Computed values

[hybrid DFT (HSE06)] cubic HgS₂ in Pa3̄: calculated Eg = 0.66 eV
[hybrid DFT (HSE06)] monoclinic Cs₁₆Hg₇SnI₈Br₂₄ in Cm: calculated Eg = 2.77 eV